Computed values

PBEsol run on strontium plutonium oxide (SrPuO₄) (R3̄m, rhombohedral), Ta substitutional on Pu (Ta_Pu), 1 in 4 finished: unit cell dimension c = 17.63 Å, avg. dopant–NN distance (2 neighbors) = 1.899 Å, atomic volume change ΔΩ/Ω_0 = 5.266 %
PBEsol run on Bi3Te2Se2 (C2/m), (110) surface, 4.2 Å film finished: DOS near E_F (about ±0.2 eV) = 0.611 states/eV per atom